cubic TcHo$_{2}$H$_{6}$ (space group Fm$\bar{3}$m) was studied in DFT (r2SCAN) (remark: 4f levels left out), where its theoretical band gap equals 0.00 eV.
LiZn2Ga5P8H4 (space group I-4m2) was studied in r2SCANh, where its magnetic moment equals 0.00 μB/atom.
orthorhombic Bi$_{3}$Rh$_{2}$CoHf$_{3}$ (space group Pnma) was studied in DFT (r2SCAN), where its theoretical band gap equals 0.00 eV.
Within phonons at Γ and the response to a field (r2SCAN), tetragonal GaP (space group P4$_{2}$/mnm) (temperature: 300, bands: hse06, carriers: holes, doping: 19) is found to have a low-frequency dielectric constant used as input to AMSET of 10.8 and an effective polar-mode energy E$_{po}$ of 48 meV.